Compound & Symmetry & Theory & R(450 nm) [%] & R(550 nm) [%] & R(633 nm) [%] & R(650 nm) [%] \\
\hline
Ca2Rh5GeSi2 & #127 & r²SCAN & 45 & 52 & 54 & 55 \\
Bi3O5 & C2/m & r²SCAN & 20 & 17 & 16 & 15 \\
Ti4AuC2 & #63 & r²SCAN & 45 & 45 & 45 & 46 \\
YPdBC & #129 & r²SCAN & 42 & 41 & 39 & 39 \\
PdCuAuIn & #216 & r²SCAN & 36 & 52 & 85 & 90 \\
PdPt3 & I4/mmm & r²SCAN & 71 & 76 & 78 & 78 \\
Nb12GaSn3 & #47 & r²SCAN & 54 & 55 & 57 & 57 \\
Ca2Mo2Si2C & #12 & r²SCAN & 50 & 48 & 47 & 47 \\